{"compound": "Si(100)-2×1 surface saturated with H–Si–Si–OH dimers, all oriented the same way within a row", "system": "surface Si atom (bonded to H and 2 Si, and to O of the adsorbate; 1.0 Å below the adsorbate-free surface's top heavy atom) beside reacted RuO4 (split into O2Ru (on Si) and 2 × O (on Si)), coverage 0.85 per nm²", "method": "r²SCAN on r²SCAN+rVV10 geometries", "remark": "other products may be lower", "Bader effective charge of silicon in the ground state [e]": 1.52, "net Bader charge of the core-ionized silicon atom, core-hole charge included [e]": 0.43}
{"compound": "4H-SiC", "space_group": "P63mc", "system": "interstitial H, net spin 1 μB at charge 0 and 0 μB at charge -1, in a metastable form at charge -1", "method": "r²SCAN", "remark": "one charge is never the lowest (negative U); such energies were too low in their lab check", "vertical emission energy for radiative electron capture at charge state 0 [eV]": 1.15, "E_abs for electron photoemission to the conduction band from q = -1 (vertical) [eV]": 2.31, "vertical emission energy for recombination of a valence band hole with the defect in charge state -1 [eV]": 0.30, "vertical hole photoionization energy of the defect in charge state 0 [eV]": 1.46}
{"compound": "gaseous SbCl2(NHMe)", "system": "name: dichloro(methylamido)antimony", "method": "binary-encounter-Bethe (BEB) theory on Hartree-Fock orbitals with an ωB97M-V threshold", "remark": "not checked against measurements", "total ionization cross section at an incident electron energy of 10 eV [Å²]": 0.100, "total ionization cross section at an incident electron energy of 12 eV [Å²]": 0.580, "total ionization cross section at an incident electron energy of 15 eV [Å²]": 2.34, "total ionization cross section at an incident electron energy of 20 eV [Å²]": 5.92, "total ionization cross section at an incident electron energy of 30 eV [Å²]": 10.8, "total ionization cross section at an incident electron energy of 50 eV [Å²]": 14.7}
{"compound": "interstitial vanadium inside the layer in free-standing monolayer 2H-WS2", "method": "HSE", "stable charge state at midgap Fermi level [e]": 0.00, "upper limit of the stable charge-state range [e]": 1, "most negative stable charge state [e]": -1}
{"compound": "N on O's site with added H near the interface of amorphous HfO2 on amorphous InGaZn4O7", "system": "2.7 Å into the amorphous InGaZn4O7 from interface 1", "method": "HSE", "remark": "one site in one model; a metastable level; the glass itself may hold the carrier; the passivant doesn't stay bonded at the defect; includes a wider rearrangement of the stack; its depth differs with its charge; this method missed its lab check", "thermodynamic transition level ε(+4/+3) relative to the valence band maximum of amorphous InGaZn4O7 [eV]": 2.00, "thermodynamic transition level ε(+3/+2) relative to the valence band maximum of amorphous InGaZn4O7 [eV]": 2.21}
{"compound": "adsorbate-free Co (0001) facet", "system": "Si atom (bonded to N and 3 C) of intact adsorbed SiMe3(NMe2), coverage 1.19 per nm²", "method": "r²SCAN on r²SCAN+rVV10 geometries", "Bader effective charge of silicon in the ground state [e]": 2.85}
{"compound": "gas-phase dissociative ionization e⁻ + Hf(SiMe3)Cl3 → Hf(SiMe3)Cl2⁺ (rearranged) + Cl + 2 e⁻", "method": "PBE0-D3(BJ)//ωB97X-D3(BJ)", "remark": "not checked against measurements", "thermodynamic energy threshold E_thr at 0 K [eV]": 11.55}
{"compound": "a-SiO2 with OH coverage of 4.1 nm⁻²", "system": "N atom (in H8NSi3; bonded to 3 Si) of the adsorbed product of the step O-H* + SiH3(NSi2H6) → O-SiH2(NSi2H6)* + H2, coverage 0.69 per nm²", "method": "PBEsol ΔSCF on r²SCAN+rVV10 geometries", "remark": "its lab check passed, but had no case like this; one small patch, and a learned potential made the glass; the surface is metastable, as it has a lower form; the product may have lower forms", "N 1s BE (vs. E_vac of the adsorbate-free surface, one-point calibration to experiment) [eV]": 403.69}
{"compound": "NH2/H-terminated AlN(10-10) (one NH2 on each surface Al, one H on each surface N)", "system": "band of the torsion of CH3 bonded to N (mixed with the torsion of CH3 bonded to C; one mode per cell) at the reacting site after the step N-H* + Hf(NEtMe)4 → N-Hf(NEtMe)3* + HNEtMe, 0.9 nm² cell", "method": "r²SCAN+rVV10", "remark": "noisy force constants; the product may have lower forms; less sure, as it couples to atoms that were held", "harm. freq. [cm^-1]": 309, "harmonic freq. (deuterated, H → D) [cm^-1]": 248}
{"compound": "VN", "space_group": "#187", "system": "neutral vacant nitrogen site, removed N referred to the pure element", "method": "r²SCAN", "remark": "not checked against measurements", "E_f [eV]": 3.84}
{"compound": "bare (-111) surface of the monoclinic polymorph of HfO2", "system": "ordered monolayer of the phosphonic acid C6H7O3P (R-PO(OH)2 → RPO3H* + H*, R = phenyl, H* on a surface anion), 4.58 molecules per nm², 2 per cell", "method": "BEEF-vdW on rev-vdW-DF2 geometries", "remark": "not checked against measurements; a proton has passed between the heads, so the equation gives their average form", "SAM formation energy per molecule vs the unfunctionalized surface and gas-phase precursor (negative if exothermic) [eV]": -2.01}
{"compound": "organosilicate glass (SiCOH) with CH2 as a quarter of its bridges (modelled as Si32C16O48H32)", "system": "reaction Si-C + H2O → Si-OH + H-C of one molecule with one Si-C bond, at one 1.86 Å bond picked for a low transition state, with the attacked Si bonded to 3 O and 1 C, and the leaving C to 2 H and 2 Si at angles of 110°, 110° and 112° to the bond", "method": "rev-vdW-DF2 on r²SCAN+rVV10 geometries", "remark": "not checked against measurements; the glass is a bond-switching model", "initial-state energy (molecule next to the bond) referenced to the free gas and the bare glass [eV]": -0.50}
{"compound": "gaseous GeH2(PMe3)", "system": "name: dihydrido(trimethylphosphine)germanium", "method": "ωB97X-D3(BJ)", "center–ligand internuclear distance R(Ge–H) [Å]": 1.595, "interatomic distance d(Ge-P) [Å]": 2.353, "angle between two Ge–H bonds [deg]": 93, "H-Ge-P bond angle [deg]": 85}
{"compound": "Mo(110) (clean surface)", "system": "ordered monolayer of the carboxylic acid C7H6O2 (R-COOH → RCOO* + ½ H2, R = phenyl)", "method": "r²SCAN+rVV10 on rev-vdW-DF2 geometries", "remark": "not checked against measurements; a small difference, which magnifies errors; at one density or more, a carboxylate has bent over, and binds through its carbon too", "reaction energy per additional molecule as coverage goes from 3.58 to 4.09 nm⁻² (negative if favourable) [eV]": -2.1, "reaction energy per additional molecule as coverage goes from 4.09 to 4.77 nm⁻² (negative if favourable) [eV]": -2.2}
{"compound": "reaction 3 Rh(acac)(CO)2(g) + 8 SiH3Cl(g) → Rh3Si4(s) + 3 CH3CCH(g) + 4 SiCl2(g) + 3 CH2CO(g) + 6 CO(g) + 21/2 H2(g) + 3 H2O(g)", "system": "acac: acetylacetonate", "method": "r²SCAN+rVV10//rev-vdW-DF2", "remark": "this method missed its lab check, putting depositions too far uphill", "ΔE_rxn (electronic) [eV]": 15.06, "reaction Gibbs energy at 200 °C with all gaseous species at partial pressures of 1 bar [eV]": 1.41, "reaction Gibbs energy at 300 °C with all gaseous species at partial pressures of 1 bar [eV]": -1.16, "reaction Gibbs energy at 400 °C with all gaseous species at partial pressures of 1 bar [eV]": -3.72}
{"compound": "Ru(C6H6)(ads) on Ru(10-11)", "method": "RPBE//rev-vdW-DF2", "remark": "the same calculation in rev-vdW-DF2 missed its lab check", "formation energy (reference species: Ru(s), CH4(g), H2(g)) [eV]": 7.31}